First-principles data

In6Pd (#123), Sn atom occupying an In lattice site (Sn_{In}) (site 1 of 3), substituted fraction x = 1/24 by HSE06 -> near-Fermi-level density of states (DOS, window half-width ≈ 0.4 eV) 0.406 states/eV per atom
AlNiPdHf (#187) by HISS -> calculated electronic band gap 0.0 eV
Ga4Co2Zr3 (#174), Ir atom occupying a Co lattice site (Ir_{Co}) (next to 3 Ga and 6 Zr), substituted fraction x = 1/6 by PBEsol (remark: doubtful: two programs disagree under PBEsol) -> near-Fermi-level density of states (DOS, window half-width ≈ 0.4 eV) 0.512 states/eV per atom
UBi2 (uranium dibismuthide) (#129) by HSE06 (remark: not the ground state) -> near-Fermi-level density of states (DOS, window half-width ≈ 0.2 eV) 0.324 states/eV per atom, spin polarisation in the vicinity of the Fermi level 9.13 %, maximum local spin moment 2.072 μB [experiment: ordered moment = 2.1 μB (for U, 80 K)]